First-principles data

1. hexagonal NbW₂MoS₈ (P6̄m2, hexagonal): DFT-LDA (remark: doubtful: it includes the strain energy of another functional's geometry) ΔH_f -1.10 eV/atom
2. orthorhombic PbSiS₂F₂ (Pmn2₁, orthorhombic): rev-vdW-DF2 ΔH_f -1.50 eV/atom
3. tetragonal Ni₂SO (P4/mmm, tetragonal): DFT (r2SCAN) (remark: doubtful: it includes the strain energy of another functional's geometry) ΔH_f -0.35 eV/atom
4. monoclinic Pt₂AgCu₃ (Pm, monoclinic): DFT (r2SCAN) (remark: doubtful: it includes the strain energy of another functional's geometry) ΔH_f -0.07 eV/atom
5. orthorhombic Ti₃VO₈ (C222, orthorhombic): DFT (PBEsol) ΔH_f -2.89 eV/atom
6. orthorhombic ordered Hf₀.₅Ti₀.₅C (Cmmm, orthorhombic): DFT-LDA ΔH_f -0.11 eV/atom
7. trigonal ordered Cd₀.₅Mg₀.₅Te (P3m1, trigonal): DFT (PBE) ΔH_f -0.66 eV/atom
8. monoclinic ordered Ga₂S₁.₅Se₁.₅ (P2/m, monoclinic): PET-OMat-S (machine-learned potential) (remark: doubtful: it includes the strain energy of another functional's geometry) ΔH_f -0.45 eV/atom
9. orthorhombic Fe₂PtPd (Pmmm, orthorhombic): PET-OMat-S (machine-learned potential) ΔH_f -0.16 eV/atom
10. orthorhombic SnC₂O₆ (C222, orthorhombic): DFT (r2SCAN) (remark: doubtful: it includes the strain energy of another functional's geometry) ΔH_f -1.05 eV/atom
11. monoclinic Al₆PAs₂Sb₃ (Pm, monoclinic): DFT (PBEsol) ΔH_f -0.26 eV/atom
12. tetragonal Hf₂ZrTiO₈ (P4̄2m, tetragonal): SevenNet-l3i5+D3(BJ) (machine-learned potential) ΔH_f -3.40 eV/atom
13. monoclinic PbFePO₅ (C2/m, monoclinic): PBE+U ΔH_f -2.05 eV/atom
14. monoclinic V₃Mn₃Pb₂ (Pm, monoclinic): DFT (PBE) (remark: doubtful: it includes the strain energy of another functional's geometry) ΔH_f 0.25 eV/atom
15. Cs2SnGeCl6 (P4/m): DFT (PBE) (remark: doubtful: it includes the strain energy of another functional's geometry) ΔH_f -1.42 eV/atom
16. trigonal Li₂Ag₄S₃ (P3̄m1, trigonal): r2SCAN+D3(BJ) (remark: doubtful: it includes the strain energy of another functional's geometry) ΔH_f -0.39 eV/atom
17. tetragonal SiO₂ (I4₁/amd, tetragonal): AM05 ΔH_f -2.66 eV/atom; vs lab value: SiO2 (phase not stated): formation enthalpy -217.7 kcal/mol (298 K, crystalline)
18. monoclinic MnFe₃B₄ (Pm, monoclinic): DFT (PBE) ΔH_f -0.41 eV/atom
19. tetragonal Ba₂AlTaO₆ (P4/mmm, tetragonal): DFT (r2SCAN) (remark: doubtful: it includes the strain energy of another functional's geometry) ΔH_f -3.25 eV/atom
20. cubic In₄Sb₃N (P4̄3m, cubic): DFT (PBE) ΔH_f 0.12 eV/atom
21. rhombohedral ScAlO₃ (R3c, rhombohedral): DFT (r2SCAN) (remark: doubtful: it includes the strain energy of another functional's geometry) ΔH_f -3.58 eV/atom
22. orthorhombic B₃P₂As (Cmc2₁, orthorhombic): DFT (r2SCAN) ΔH_f -0.34 eV/atom
23. monoclinic LuGaO₃ (C2/m, monoclinic): DFT (PBE) ΔH_f -2.65 eV/atom
24. hexagonal HgO: revPBE+D3(BJ) ΔH_f -0.27 eV/atom; vs lab value: formation enthalpy -21.4 kcal/mol (hexagonal, 298 K)
25. VNbO4 (Imm2): DFT (PBE) ΔH_f -2.49 eV/atom
26. trigonal Rb₂Cr₂Ni₂O₇ (P3̄1m, trigonal): PBE+U ΔH_f -1.66 eV/atom
27. rhombohedral ScBiFe₂O₆ (R3, rhombohedral): DFT (PBEsol) (remark: doubtful: it includes the strain energy of another functional's geometry) ΔH_f -1.87 eV/atom
28. trigonal CoGe₂ (P3̄m1, trigonal): DFT (PBEsol) ΔH_f -0.04 eV/atom
29. hexagonal LaCeCu₂Sn₂ (P6̄m2, hexagonal): DFT (PBEsol) ΔH_f -0.52 eV/atom
30. monoclinic Sc₅InN₆ (C2/m, monoclinic): SCAN (remark: doubtful: it includes the strain energy of another functional's geometry) ΔH_f -1.82 eV/atom
31. orthorhombic Ag₅BiS₄Cl₂ (Amm2, orthorhombic): DFT (r2SCAN) (remark: doubtful: it includes the strain energy of another functional's geometry) ΔH_f -0.26 eV/atom
32. tetragonal Sr₂HfSnO₆ (P4/mmm, tetragonal): DFT (r2SCAN) (remark: doubtful: it includes the strain energy of another functional's geometry) ΔH_f -3.13 eV/atom